Simulation summary

Crystal, System, Functional, Distance from Cl to In (the 2 nearest In among the neighbors of Cl and of its starting site) [Å], Distance from Cl to In (the 3rd to 4th nearest In among the neighbors of Cl and of its starting site) [Å]
zinc-blende indium(III) phosphide, "chlorine atom occupying a phosphorus lattice site (Cl_P), charge-neutral defect, Cl relaxed from the lattice site to an interstitial-like position next to a vacancy", DFT (r2SCAN), 2.60, 3.13